First-principles data

HSE06 on r2SCAN geometries gives an O atom (bonded to 3 In and 1 Zn; 3.34 Å from the defect) at an O vacancy (charge +2; the missing O was bonded to 1 In, 1 Ga and 1 Zn; nearest metals Zn at 2.3 Å, In at 3.3 Å, Ga at 3.3 Å and In at 3.6 Å) in low-density a-InGaZnO4 model with ρ = 4.75 g·cm⁻³ (remark: such values missed their lab check; a learned potential made the glass) a ¹⁷O C_Q of 2.96 MHz.